Computed values

Hf4S4Te3Se, freestanding sheet by DFT-PBEsol (remark: doubtful: the cell and its end members may not have kept one structure) -> enthalpy of mixing from the two-dimensional end members HfSSe and HfSTe of the same structure type 1.329 meV atom⁻¹